At the r²SCAN level, Li9Bi2Sb (space group #71) shows a density of 4.536 g/cm³, a mean distance to the nearest neighbour of 2.857 Å, a lattice constant a of 4.707 Å, a lattice constant b of 6.635 Å, a lattice constant c of 14.12 Å and a mean distance from Bi to its 8 nearest neighbours of 2.896 Å. According to GGA-PBEsol, HfSn2GeO8 (space group P2/m) has a density of 7.392 g/cm³, a mean distance to the nearest neighbour of 1.995 Å, a lattice constant a of 4.691 Å, a lattice constant b of 3.140 Å, a lattice constant c of 9.403 Å and a β of the conventional cell of 90.47 °. According to r²SCAN, AlInGa2As4 (space group #111) has a density of 4.997 g/cm³, a mean distance to the nearest neighbour of 2.487 Å, a lattice constant a of 5.774 Å, a lattice constant c of 5.790 Å, a mean distance from Ga to its 4 nearest neighbours of 2.473 Å and a mean distance from Al to its 4 nearest neighbours of 2.469 Å. According to r²SCAN, CsRbPdBrCl5 (space group #44) has a density of 3.625 g/cm³, a mean distance to the nearest neighbour of 2.634 Å, a lattice constant a of 7.247 Å, a lattice constant b of 7.317 Å, a lattice constant c of 10.05 Å and a mean distance from Cl to its nearest neighbour of 2.339 Å. At the GGA-PBE level, BaSr3O4 (space group #221) shows a density of 5.138 g/cm³, a mean distance to the nearest neighbour of 2.657 Å, a lattice constant a of 5.313 Å, a mean distance from Ba to its 6 nearest neighbours of 2.657 Å and a mean distance from Sr to its 6 nearest neighbours of 2.657 Å. At the r²SCAN level, HfZrTi2Ge2Si6 (space group #5) shows a density of 6.016 g/cm³, a mean distance to the nearest neighbour of 2.608 Å, a lattice constant a of 8.804 Å, a lattice constant b of 8.555 Å, a lattice constant c of 4.978 Å and a β of the conventional cell of 90.00 °. According to GGA-PBEsol, LaY2NbO7 (space group Cmcm) has a density of 5.894 g/cm³, a mean distance to the nearest neighbour of 2.089 Å, a lattice constant a of 10.57 Å, a lattice constant b of 7.366 Å, a lattice constant c of 7.552 Å and a mean distance from La to its 4 nearest neighbours of 2.405 Å. At the GGA-PBE level, InGa3Al2As5N (space group #8) shows a density of 4.777 g/cm³, a mean distance to the nearest neighbour of 2.331 Å, a lattice constant a of 20.74 Å, a lattice constant b of 3.967 Å, a lattice constant c of 6.477 Å and a β of the conventional cell of 90.33 °.